- Fm-3m Ir(100) on Amm2 KNbO3(010): r²SCAN+rVV10 (remark: this method failed a lab check: work of separation) ideal work of separation 1.33 J/m^2
- cubic ruthenium aluminide (111)/trigonal hafnium disulfide (0001): r²SCAN+rVV10 (remark: this method failed a lab check: work of separation) ideal work of separation 1.80 J/m^2
- P6/mmm NdGa2(0001) on P-3m1 BaMg2Sb2(0001): r²SCAN+rVV10 (remark: this method failed a lab check: work of separation) ideal work of separation 1.40 J/m^2
- silicon carbide (110) (F-43m)/tetragonal copper gallium diselenide (110): r²SCAN+rVV10 ideal work of separation 1.44 J/m^2, minimum atom–atom distance between film and substrate 1.95 Å, interface dipole 0.301 eV